[DFT (r2SCAN)] C54-TiSi2, H_i, at the energy minimum of the migration path (remark: a rival form or path lies close; not checked against measurements): lowest eigenvalue of the elastic dipole tensor (positive for lattice expansion) = 1.1 eV, second-largest principal component of the elastic dipole tensor (positive if the defect expands the lattice) = 2.1 eV, largest principal value of the elastic dipole tensor (positive for lattice expansion) = 2.9 eV
[DFT (r2SCAN)] cubic Mo (Im-3m, no. 229), chlorine hopping between interstitial positions (remark: not checked against measurements): Em (3D diffusion, without ZPE) = 0.14 eV, Em (3D diffusion, with ZPE) = 0.12 eV
[HSE06-D3//r2SCAN+rVV10] AlMe2Cl adsorbed on aminated monoclinic HfO2(001), with 3.8 bridging NH2 and 3.8 bridging OH per nm², adsorbed as the whole molecule, 0.95 per square nanometre (remark: not checked against measurements; counts from the monomer, though the vapour can be largely dimers; the surface is metastable, as it has a lower form): adsorption energy (negative if bound) = -2.25 eV
[DFT (PBEsol)] tetragonal (P42/nmc) ZrO2 with Er on 6.25% of the cation sites and compensating vacancies on 1.56% of the O sites, clamped to the polar phase's (001) plane at +2% biaxial strain, in its own lowest orientation, one quasi-random Zr30Er2O63 cell (remark: not checked against measurements; the tetragonal cell is distorted, and is tetragonal only on average): ε∞ (mean) = 5.26
[HISS] W_Ga near the a-Al2O3/a-InGa3Zn2O8 interface, 6.3 angstroms inside the InGa3Zn2O8 (amorphous) from interface 1 (remark: one site in one model; includes a wider rearrangement of the stack; the same calculation in HSE06 missed its lab check): +3/+2 trap level above the valence band edge of amorphous InGa3Zn2O8 = 2.68 eV
[transition-state theory on rev-vdW-DF2//r2SCAN+rVV10] amorphous SiO2 with 4.1 OH per nm², (benzene)(1,3-cyclohexadiene)ruthenium adsorbed on a full inhibitor layer of acetic acid (bound by AcOH + OH* → C2H3O2* + H2O; 3.4 per nm²), less one molecule per cell,, 1.45 nm² cell, gas at 10 Pa (remark: not checked against measurements; one patch of a glass that a learned potential made; the slab has a lower form; with estimated vibrations): log10 of the equilibrium fractional coverage by the intact molecule at 250 °C, ignoring reactions = -8.3
[ωB97M-V//ωB97X-D3(BJ)] gas-phase dissociative electron attachment e⁻ + Zr(NMe2)(OH)2 → Zr(OH)2⁻ + NMe2 (remark: not checked against measurements): thermochemical reaction threshold ΔE(0 K) = 3.39 eV
[HSE06-D3(BJ)//r2SCAN+rVV10] hydroxylated α-Al2O3 substrate, (0001) face, bridging OH site density 15.3 nm⁻², reaction O-H* + SiMe3(NC4H8) → O-SiMe3* + pyrrolidine (first ligand exchange), surface supercell of 1.37 nm² (remark: not checked against measurements): ΔE_ads before reaction (negative if bound) = -0.98 eV, energy of reaction between isolated reactants and isolated products = -0.58 eV, energy of the adsorbed products relative to the separated reactants, before desorption = -1.08 eV, desorption energy E_des (gaseous product) = 0.50 eV
[optB88-vdW//rev-vdW-DF2] the reaction AlHBr* → AlBr* + H* on Al/Sc-terminated Al3Sc(111) (remark: the same calculation in rev-vdW-DF2 missed its lab check): activation energy (Ea) relative to the adsorbed reactant state = 0.44 eV
[DFT (r2SCAN)] amorphous In-Ga-Zn-O (In:Ga:Zn = 10:1:1), 60 In atoms, quenched, defect-free, sample ID 3 (remark: such values missed their lab check, which had only other elements; a learned potential made the glass): mean absolute C_Q(¹¹⁵In) (all sites) = 197 MHz, average magnitude of C_Q(¹¹⁵In) for the 4 In atoms bonded to 4 O = 219 MHz, average magnitude of C_Q(¹¹⁵In) for the 22 In atoms bonded to 5 O = 217 MHz, average magnitude of C_Q(¹¹⁵In) for the 31 In atoms bonded to 6 O = 182 MHz, average magnitude of C_Q(¹¹⁵In) for the 3 In atoms bonded to 7 O = 187 MHz
[optB88-vdW//rev-vdW-DF2] splitting of CCCHCHC(C)CC* into co-products CHCHCC* and CCCC* on the (10-15) face of ruthenium (remark: not checked against measurements): reaction energy with each species adsorbed separately = 0.28 eV
[r2SCAN with semicore states] amorphous In-Ga-Zn-O (In:Ga:Zn = 3:2:1), Ga atom (bonded to 4 O at 1.81 to 1.89 Å), quenched, defect-free, sample ID 1 (remark: such values missed their lab check; a learned potential made the glass): ⁷¹Ga QCC (C_Q) = -15.4 MHz
[DFT (r2SCAN)] amorphous In-Ga-Zn-O (In:Ga:Zn = 2:1:3), Zn atom (bonded to 4 O; 3.86 Å from the defect) at an O vacancy holding two H (charge 0; as two H on metals; the missing O was bonded to 1 In, 1 Ga and 2 Zn; nearest metals Ga at 1.9 Å, Zn at 2.1 Å, Zn at 2.1 Å, In at 2.4 Å and Zn at 3.3 Å) (remark: not checked against measurements; a learned potential made the glass; with the core hole its sign may differ): initial-state contribution to the Zn 1s binding energy shift from the average over Zn atoms in the defect-free film = 0.18 eV, change in the atom's initial-state Zn 1s binding energy on introducing the defect = 0.15 eV
[PBE0-D3(BJ)//ωB97X-D3(BJ)] the gas-phase ion-pair formation e⁻ + 1-C4F8 → CF3CF2CFCF⁺ (rearranged) + F⁻ + e⁻, parent molecule: octafluoro-1-butene (remark: not checked against measurements): thermochemical reaction threshold ΔE(0 K) = 9.51 eV
[B2GP-PLYP-D3(BJ)//ωB97X-D3(BJ)] gas-phase dissociation SiF2(OtBu) → SiF2 + OtBu (remark: not checked against measurements): bond dissociation energy D_0 = 3.04 eV
[LAK on r2SCAN geometries] amorphous In-Ga-Zn-O (In:Ga:Zn = 3:1:2), In atom (bonded to 6 O; 3.29 Å from the defect) at an O vacancy (charge 0; the missing O was bonded to 2 In and 1 Ga; nearest metals In at 1.7 Å, In at 1.9 Å, Ga at 2.3 Å, In at 3.3 Å and In at 3.7 Å) (remark: such values missed their lab check, which had only other elements; a learned potential made the glass; it may ionize in a larger cell): ¹¹⁵In quadrupole coupling C_Q (eQV_zz/h) = -116 MHz
[rev-vdW-DF2//r2SCAN+rVV10] clean copper (111) surface, reaction [C6H5S]* + HfCl4 → Cl* + [C6H5S]HfCl3 at a full inhibitor layer of benzenethiol (bound by PhSH → C6H5S* + ½ H2; 5.4 per nm²), supercell area of 1.48 nm² (remark: not checked against measurements; a higher saddle may lie on the way; an inhibitor lifts off the surface, over an unknown barrier; from a constrained structure, not a true saddle): apparent activation energy relative to the separated reactants = 0.65 eV, Ea from the adsorbed state = 0.98 eV
[optB88-vdW//rev-vdW-DF2] dissociation of adsorbed CH3N(CH2)CH2CH2N(CH3)CH3 into adsorbed CH3N(CH3)CH2CH2NCH3 and CH2 on the Si-terminated CoSi2(111) surface (remark: not checked against measurements): reaction energy with each species adsorbed separately = -0.57 eV
[r2SCAN+rVV10] adsorbate-free β-Si3N4(0001), reaction Hf(NMe2)3* → Hf(NMe2)2* + NMe2* (further dissociation; following Hf(NMe2)4 → Hf(NMe2)3* + NMe2*; the grafted Hf is bonded to one N of the surface), surface supercell of 1.50 nm² (remark: other bonds change too): ZPE(TS) − ZPE(initial state of the path) = -0.02 eV
[rev-vdW-DF2 on r2SCAN+rVV10 geometries] F-doped silicon oxide (SiOF) with 7 at.% F (amorphous Si36F8O68 model), reaction Si-O + H2O → Si-OH + H-O of one molecule with one Si-O bond, attack on Si bonded to 4 O, cleaving one typical 1.63 Å bond to O that bridges 2 Si at 130° (remark: not checked against measurements; the glass is a bond-switching model): pre-reactive complex energy relative to the separated reactants (free molecule and empty glass) = 0.42 eV
[DFT (r2SCAN)] amorphous In-Ga-Zn-O (In:Ga:Zn = 1:4:1), Ga atom (neighbours O at 1.82, 1.83 and 1.91 Å; nearest metal Ga at 3.07 Å; 1.82 Å from the defect) with the most spin in its sphere at an O vacancy (charge +1; the missing O was bonded to 1 Ga and 2 Zn; nearest metals Ga at 1.8 Å, Zn at 2.0 Å, Zn at 2.3 Å, Ga at 3.2 Å and Ga at 3.5 Å) (remark: a learned potential made the glass; this form is never the stable one in HSE06): s-like net spin within the atom's PAW radius = 0.101 electrons, on-site p spin magnetisation within the PAW radius = 0.103 electrons, d-orbital spin population in the atom's PAW sphere = 0.005 electrons
[HSE06 on r2SCAN geometries] low-density amorphous InGaZnO4 (5.53 g/cm³), In atom (bonded to 5 O at 2.07 to 2.22 Å), quenched, defect-free, sample ID 3 (remark: such values missed their lab check, which had only other elements; a learned potential made the glass): ¹¹⁵In quadrupole coupling C_Q (eQV_zz/h) = -126 MHz
[DFT (PBEsol)] isolated Ni adatom on single-layer MoS2 (remark: the same calculation in r2SCAN+rVV10 missed its lab check on barriers): ΔE_hop, easy direction = 0.912 eV
[HISS] V_O defect in the interface region of a-Al2O3 on a-InGaZn4O7, 0.2 Å into the amorphous Al2O3 from interface 1, total charge 0, reaction: the O vacancy + H2 → 2 H on its cations (remark: one path at one site in one model; not checked against measurements): IS energy referenced to the separated reactants, neutral site and gas-phase H2 = 0.85 eV, energy of the transition state with respect to the neutral site plus free H2 = 1.34 eV, ΔEFS vs. neutral site + H2(g) = -0.29 eV
[r2SCAN+rVV10] clean GaN(10-10), etch step *GaCl + HCl(g) → *GaCl-Cl + H (on 1 N) (HCl splitting its H-Cl bond; once the site has reacted with 1 HCl), in-plane cell area of 0.99 nm² (remark: not checked against measurements): energy of adsorption before reaction (negative = favourable) = -0.82 eV
[ωB97M-V//ωB97X-D3(BJ)] the gas-phase dissociative electron attachment e⁻ + MoCl(CO)3 → Mo(CO)3⁻ + Cl (remark: not checked against measurements; unsure, as CCSD(T) disagrees): thermochemical reaction threshold ΔE(0 K) = 2.70 eV
[ωB97M-V//PBE0-D3(BJ)] gaseous [VBr4]2 (remark: a ground state's spin is unsure): relative energy of the broken-symmetry singlet (triplet = 0) = 0.1 kJ/mol
[r2SCAN-D4//ωB97X-D3(BJ)] gas-phase dissociation Mo(CO)3(PMe3) → Mo(CO)2(PMe3) + CO (remark: not checked against measurements): bond dissociation energy D_0 = 2.10 eV
[HSE06 ΔSCF on r2SCAN+rVV10 geometries] H-terminated Si(110) (one H per top-layer Si atom), C atom (in C2H5O2; bonded to H, 2 O and C) of reacted acetic acid (turned into C2H5O2 (with H from the slab, on Si)), θ = 0.80 nm⁻² (remark: not checked against measurements; other products may be lower): chemical shift ΔEb of the carbon 1s binding energy relative to carbon bonded to 2 oxygen atoms and to carbon in AcOH vapour = -2.81 eV
[BEEF-vdW on rescaled rev-vdW-DF2 geometries] substitutional Zn at a site 1.9 Å below the Pd(100) surface (remark: the same calculation in rev-vdW-DF2 missed its lab check on pure metals): Zn_Pd defect formation energy with chemical potentials from solid Zn and solid Pd = -1.54 eV, energy of segregation from the corresponding site 3.9 Å deep to this site (negative if favorable) = -0.04 eV
[r2SCAN+rVV10] antipolar orthorhombic (Pbca) HfO2 with Al on 12.5% of the cation sites and compensating vacancies on 3.12% of the O sites, with the dopants filling adjacent cation planes in turn, normal to the polar phase's a axis, fully relaxed Hf28Al4O62 supercell: effective CN of Al = 5.0, mean interatomic distance from Al to its bonded neighbors = 1.898 Å, effective CN of Hf = 6.6, mean interatomic distance from Hf to its bonded neighbors = 2.124 Å, effective CN of O = 3.3, mean interatomic distance from O to its bonded neighbors = 2.090 Å
[a collision-limit estimate on r2SCAN-D4//PBE0-D3(BJ)] gas-phase reaction SnMe3(hmds) → SnMe3 + hmds, hmds: bis(trimethylsilyl)amido (remark: not checked against measurements): upper bound on log10(k∞/s⁻¹) at 200 °C = -13.9, upper bound on log10(k∞/s⁻¹) at 300 °C = -7.8, upper bound on log10(k∞/s⁻¹) at 400 °C = -3.6